Calculated properties

compound	symmetry	system	method	surface formation energy [J/m^2]	measured
W7Mo24Pt	Fm-3m	(211) surface	r2SCAN meta-GGA	3.21	-
hexagonal La₅Ge₃N(112̄2) surface	P6₃/mcm, #193	-	r2SCAN+rVV10	1.02	-
Cd3ZnTe4	I-42m	(001) surface	r2SCAN+rVV10	0.48	-
monoclinic GeC₆As₂H₁₈Cl₄(1 0 2) surface	P2₁/c, #14	-	r2SCAN+rVV10	0.15	-
orthorhombic La₃BeSi₃(0 0 1) surface	Imm2, #44	-	r2SCAN meta-GGA	0.63	-
cubic La₃PbO(1 1 1) surface	Pm3̄m, #221	-	r2SCAN+rVV10	1.07	-
TiVCu	P4/nmm	(110) surface	r2SCAN meta-GGA	2.07	-
tetragonal LaZn₃Ge(1 1 0) surface	I4mm, #107	-	r2SCAN meta-GGA	1.16	-
orthorhombic Ho₃Co₄Ga₄(1 0 1) surface	Immm, #71	-	r2SCAN meta-GGA	1.48	-
tetragonal zinc orthotitanate (Zn₂TiO₄)	P4₃22, #95	(1 0 3) surface plane	r2SCAN meta-GGA	1.25	-
triclinic CuIn₃Se₅(1 0 1) surface	P1, #1	-	r2SCAN meta-GGA	0.38	-
beta-boron trioxide(0 1 0) surface	Cmc2₁, #36	-	r2SCAN meta-GGA	0.63	B2O3 (phase not stated): mean surface energy = 0.096 J/m² (solid)